Computed values

With r2SCAN+rVV10, we obtain for NiPdTe6 in R-3 a mean Bader basin volume (Ni) of 12.7 Å³, a mean Bader basin volume (Pd) of 18.4 Å³ and a mean Bader basin volume (Te) of 27.7 Å³. With r2SCAN shifted to the HSE06 gap, we obtain for SrPdO2 in Cmcm a refractive index at 589 nm (along a) of 2.24, a refractive index at 589 nm (along b) of 2.06 and a refractive index at 589 nm (along c) of 2.44. With DFT-r2SCAN, we obtain for orthorhombic La2Pd2In in #71 a wavelength (dip in reflectance) of 390 nm and a reflectance (dip in reflectance) of 38 %. Calculations on triclinic C8H14F3PS in #2 with r2SCAN+rVV10 yield a nearest neighbours (C–H) of 1.09 Å, a nearest neighbours (C–F) of 1.31 Å, a nearest neighbours (C–C) of 1.33 Å, a nearest neighbours (C–P) of 1.81 Å and a nearest neighbours (P–S) of 1.95 Å. Calculations on orthorhombic Sc7Pd2Te2 in #44 with DFT-r2SCAN yield a net moment of 0.06 μB per atom. With r2SCAN+U+rVV10 shifted to the HSE06 gap, we obtain for Na2PbMnCl6 in R3 a refractive index at long wavelengths of 1.83, an electronic permittivity of 3.33, a refractive index at 589 nm of 1.87, a birefringence at long wavelengths of 0.009, a birefringence at 589 nm of 0.009 and a Abbe number of 26. Calculations on monoclinic Ta2PtS6 in #12 with r2SCAN+rVV10 yield a nearest neighbours (Pt–S) of 2.33 Å and a nearest neighbours (Ta–S) of 2.48 Å. Calculations on rhombohedral Ag3Sc3HfTe8 in #166 with r2SCAN+rVV10 yield a nearest neighbours (Hf–Te) of 2.91 Å, a nearest neighbours (Sc–Te) of 2.93 Å and a nearest neighbours (Ag–Te) of 3.00 Å.